r2SCAN predicts that an As dangling bond (backed by one As, one Ga and one In) with Se in place of the As near the interface of Al2O3 on As-terminated In0.5Ga0.5As(001) (0.9 Å into the In0.5Ga0.5As from interface 1, the upper As-terminated (001) face of In0.5Ga0.5As against Al2O3) (remark: one site in one model; shallow levels aren't counted) has a q (E_VBM ≤ EF ≤ E_CBM, In0.5Ga0.5As) of 0.00 e.